CHCF on the (111) surface of iridium by rev-vdW-DF2 => shortest bond from adsorbate C to surface Ir 2.00 Å, C-H bond length within the adsorbate 1.09 Å, C-C bond length within the adsorbate 1.41 Å, C-F bond length within the adsorbate 1.35 Å
CH2OH* on Si-terminated IrSi(011) (setting with b < a < c) by rev-vdW-DF2 => shortest bond from adsorbate C to surface Ir 2.10 Å, shortest bond from adsorbate O to surface Si 1.86 Å, longest C-H bond length within the adsorbate 1.10 Å, C-O bond length within the adsorbate 1.56 Å, O-H bond length within the adsorbate 0.98 Å
CH3C(O)CHC(CH2)O adsorbate on the Al/Ir-terminated IrAl(110) facet by rev-vdW-DF2 => shortest bond from adsorbate C to surface Ir 2.23 Å, shortest bond from adsorbate C to surface Al 2.45 Å, shortest bond from adsorbate O to surface Al 1.84 Å, longest C-C bond length within the adsorbate 1.50 Å, longest C-O bond length within the adsorbate 1.33 Å